Calculated properties

1. rhombohedral Mg1 O1 Sc2 (11$\bar{2}$0) surface (R3m), 9.6 Å thick: r2SCAN+D3(BJ) WF 3.21 eV
2. WAlO4 (C2/m), P substituting for O (site 1 of 3), 12.5% P: r2SCAN-L total spin magnetic moment of the cell 1 Bohr magnetons, max. atomic spin moment m$_s$ 0.305 Bohr magnetons
3. Sc8RuCu2 (P-1), neutral Sc interstitial, 33-atom cell: r2SCAN meta-GGA maximum displacement of a host atom from its unrelaxed position 1.483 Å
4. orthorhombic Ge2 Si3 (Imma), neutral Si$_{i}$ center, 50-atom simulation cell, Ge-rich chemical potentials: DFT-LDA (remark: doubtful: it includes the strain energy of another functional's geometry) formation energy E$_f$ 3.30 eV
5. orthorhombic Pb4 S3 Se2 Sr1 (Immm): HSE06 hybrid DFT enthalpy of mixing ΔH$_{mix}$ from the Immm end members SrPb$_4$Se$_5$ and SrPb$_4$S$_5$ 15.65 meV atom⁻¹
6. monoclinic As7 P1 Te6 (Pm): v2-sregTM density of states N(E) averaged over approximately E$_F$ ± 0.4 eV 0.212 states/eV per atom
7. cubic Ir3 Nb1 (Pm$\bar{3}$m), Mg$_{Ir}$ center, 1/24 substitution: r2SCAN+SOC (remark: doubtful: it includes the strain energy of another functional's geometry) substitution energy E$_{sub}$ 1.19 eV
8. tetragonal Hf1 Pt9 Sn2 (P4/mmm), Au$_{Pt}$ center (site 3 of 4), 1/36 substitution: r2SCAN+SOC (remark: doubtful: it includes the strain energy of another functional's geometry) substitution energy E$_{sub}$ 0.63 eV
9. tetragonal Al2 Ir3 Mo1 (P4/mmm): MACE-MPA-0 (machine-learned potential) mean atomic volume 14.1 Å³/atom
10. tetragonal Ru1 Ta2 (1 1 0) surface (P4/mmm), 9.0 Å thick: r2SCAN+SOC surface energy σ 2.60 J/m²
11. Nb3W2Mo3 (P-1): r2SCAN meta-GGA cell parameter a 3.199 Å, cell length b 4.519 Å, c-axis lattice parameter 9.522 Å, density 11.78 g/cm3, mean nearest-neighbor separation 2.734 Å, min. internuclear distance 2.700 Å
12. monoclinic Ag1 In1 Mg1 Se3 (0 1 0) surface (Cm), 6.4 Å thick: r2SCAN meta-GGA surface energy σ 0.43 J/m²
13. tetragonal CmCdO$_2$ (P4/mmm): WC (remark: doubtful) density of states N(E) averaged over approximately E$_F$ ± 0.4 eV 0.767 states/eV per atom, spin polarization P close to the Fermi level -72.46 %
14. cubic Ga1 Pd2 Sc1 (1 1 0) surface (Fm$\bar{3}$m), 15.6 Å thick: HSE06 hybrid DFT calculated energy band gap 0.00 eV
15. orthorhombic Pd1 Yb1 Zn1 (0 0 1) surface (Pnma), 15.6 Å thick: HSE06 hybrid DFT WF 2.76 eV
16. Bi2 Ga1 In1, (110)-cut slab, roughly 13 angstroms thick, using the ordered phase's crystallographic axes, outermost bismuth atoms replaced by arsenic: WC (remark: doubtful) density of states N(E) averaged over approximately E$_F$ ± 0.2 eV 0.416 states/eV per atom
17. orthorhombic Pd2 Pt6 Si1 (Immm): PET-MAD-S 1.6 (machine-learned potential) ΔE$_f$ -0.17 eV per atom
18. trigonal Ce2 O2 S1 (P$\bar{3}$m1): PBEsol+SOC magnetic moment 0.38 μB per atom
19. orthorhombic P2 Pd8 Zn3 (1 1 0) surface (Cmmm), 13.0 Å thick: BEEF-vdW WF 4.81 eV
20. tetragonal B2 Co1 Cr2 (1 0 1) surface (P4/mbm), 7.8 Å thick: HISS max. atomic spin moment m$_s$ 3.458 Bohr magnetons
21. monoclinic Hg2 Mg2 Se1 Te3 (Pm): HSE06 hybrid DFT (remark: doubtful: it includes the strain energy of another functional's geometry) enthalpy of mixing ΔH$_{mix}$ from the Pmn21 end members MgHgTe$_2$ and MgHgSe$_2$ -9.154 meV atom⁻¹
22. triclinic Cl6 I1 Se6 W1 (P$\bar{1}$), S$_{Se}$ center (site 3 of 3), 1/12 substitution: HSE06+D3(BJ) density of states N(E) averaged over approximately E$_F$ ± 0.4 eV 0.287 states/eV per atom
23. tetragonal Ga1 Rh2 Si1 Y1 (P4/nmm): GGA-PBEsol bulk modulus 158 GPa
24. monoclinic Cd2 Mg1 O8 Zn5 (Pm), neutral Va$_{Zn}$ center (site 3 of 5), 32-atom cell, chemical potentials of the pure elements: r2SCAN meta-GGA formation energy E$_f$ 6.35 eV